Simulation summary

Formula, Space group, Theory, Remark, Energy of mixing from AgGaS2 and AgGaO2 in the I-42d structure [meV/atom]
Ag2Ga2S3O, #5, optPBE-vdW, doubtful: it includes the strain energy of another functional's geometry, 26.20